| crystal | symmetry | functional | result |
|---|---|---|---|
| SrCaNb2O6 | Pmc21 | r2SCAN | volume per atom 12.7 Å3/atom |
| Fe5O4F4 | R3m | r2SCAN+U | max. atomic moment 3.85 μ_B; magnetization 0.89 T; magnetic energy difference ΔE = E_other − EFM (lowest-energy other order) -110 meV per magnetic atom |